Computed values

* W2Se3S (space group R3m): PET-OMAD-S (machine-learned potential) (remark: doubtful: it includes the strain energy of another functional's geometry) heat of formation -0.7 eV per atom
* copper scandium gallium oxide (Cu₂ScGaO₄) (space group P-3m1, trigonal): PBEsol heat of formation -1.9 eV per atom